DFT results

## AlAuCuZr (P6_3mc)
r2SCAN meta-GGA results
DOS(E_F) (with SOC): 0.45 per eV per atom

## AgFePt6 (P4/mmm)
r2SCAN meta-GGA results
DOS(E_F) (with SOC): 0.79 per eV per atom